## AgI₂In₄LiSe₆ (P1)
PBEsol results
computed band gap: 0.8 eV

## Cu₄Sc₃Sn₂ (P31m), Fe replacing Cu (9-fold site), 1 in 12
WC results
density of states within about 0.4 eV of the Fermi level: 0.668 states/eV per atom
spin polarisation near the Fermi level: -11.49 %
net spin moment of the cell: 3.055 μB
largest spin moment on one atom: 2.580 μB

## Co₄MoTa (C2/m), neutral Ta on the Co site (site 3 of 3), 36-atom cell, from the pure elements
PBEsol results
remark: doubtful: it relaxed to a cell whose proportions differ from the given one's by over 8%
defect formation energy: 0.1 eV

## O₆PbRa₂Te (Fm3̄m)
HSE06 results
volume: 17 Å³ per atom

## La2BiSbO4Te2 (Amm2)
TM results
energy of formation: -2.1 eV per atom

## S₆SnTaV (Cm), nanosheet, 2 layers
MS-B86bl results
net moment: 0.2 μB per atom

## hexagonal BaO₃Ti (P6₃/mmc)
r2SCAN+D3(BJ) results
energy of formation: -3.4 eV per atom
measured: BaO3Ti (P4mm): formation enthalpy -1659.8 kJ/mol (298 K)

## Ga₂Se₃TeZn (C2)
HSE12 results
mean electron mass: 0.18 electron masses

## TiNiGe, (110) film, about 8 Å thick (on the ordered crystal's own axes), with Si for the outermost Ge
optB88-vdW results
ionization potential: 3.8 eV

## Pt6Al8Si (R-3)
r²SCAN results
elastic constant C33: 314.6 GPa
elastic constant C44: 96.69 GPa
Poisson's ratio (Hill average): 0.282
longitudinal speed of sound in a polycrystal: 5.414 km/s
transverse speed of sound in a polycrystal: 2.983 km/s
elastic Debye temperature: 394.4 K

## F₄HgNa₂ (C2/m)
HSE06 results
computed smallest direct gap: 4.470 eV

## Sr3WO6 (R-3), Te substituting for W (site 1 of 2), 1 in 4
r²SCAN results
lattice constant a: 9.857 Å
lattice constant c: 11.52 Å
mean distance from the doped site to its 6 nearest neighbours: 1.941 Å
change in volume per atom: 0.207 %

## Nb₂Te₃(100) surface (C2/m), 6.2 Å film
PBEsol results
work function: 4.6 eV

## Ga₂InSeTe₂ (Cm)
optB88-vdW results
mean electron mass: 0.19 electron masses

## Sb₄SeTe₅ (Imm2), neutral Se on the Te site (site 4 of 5), 30-atom cell, from the pure elements
PBEsol results
defect formation energy: 0.0 eV

## GaIr₃Si₄Y₂ (P4̄m2), Cd replacing Ga, 1 in 4
HSE06 results
density of states within about 0.4 eV of the Fermi level: 0.356 states/eV per atom

## Bi₂O₆SrZr (R3), Ge replacing Bi (site 2 of 2), 1 in 8
MACE-MPA-0 (machine-learned potential) results
substitution energy: 0.1 eV

## F₃O₃V₂ (P1)
r²SCAN results
computed widest gap near the Fermi level: 1.139 eV
computed gap between filled and empty levels: 0.829 eV

## C₂N₂Nb₃Ta₅ (P3m1), Sb replacing Nb (site 1 of 3), 1 in 12
r2SCAN+rVV10 results
substitution energy: 4.4 eV

## BaCuSe2 (P4/nmm), (100) surface, 9.1 Å film
MS1 results
work function: 4.6 eV

## Ba₂Mg₃Pt₂(110) surface (C2/m), 4.0 Å film
r²SCAN results
density of states within about 0.2 eV of the Fermi level: 0.573 states/eV per atom

## MgPd₅Te (P4/mmm), Cl replacing Te, 1 in 4
SevenNet-l3i5 (machine-learned potential) results
substitution energy: 1.8 eV

## InSbSe (Cm), Te substituting for Se (site 2 of 2), 1 in 12
r2SCAN+D3(BJ) results
lattice constant a: 16.06 Å
lattice constant b: 4.079 Å
lattice constant c: 6.853 Å
mean distance from the doped site to its 3 nearest neighbours: 2.829 Å
change in volume per atom: 1.082 %

## AlPd₂ScSr (I4̄m2), neutral Pd vacancy, 25-atom cell
r²SCAN results
mean outward shift of the defect site's first shell of neighbours: 0.053 Å
largest shift of a host atom: 0.136 Å